Crystal, Symmetry, Theory, Valence-band deformation potential [eV]
CdZnSbAs, P2₁/c, "strained cells' levels (r2SCAN, without spin-orbit coupling)", 1.5